Computed values

Mo4 Nb1 V1 (P4/mmm) was studied in DFT-r2SCAN, where its ε2 at 0.5 eV excluding the intraband (Drude) term equals 54, its ε2 at 0.75 eV excluding the intraband (Drude) term equals 48, its ε2 at 1 eV excluding the intraband (Drude) term equals 42, its ε2 at 1.25 eV excluding the intraband (Drude) term equals 40, its ε2 at 1.5 eV excluding the intraband (Drude) term equals 32 and its ε2 at 2 eV excluding the intraband (Drude) term equals 26.
Tl2CaMgBr6 (R-3) was studied in r²SCAN+rVV10, where its hole effective mass mh* in the (001) plane equals 2.5 m₀ and its mh* (∥ c) equals 3.1 m₀.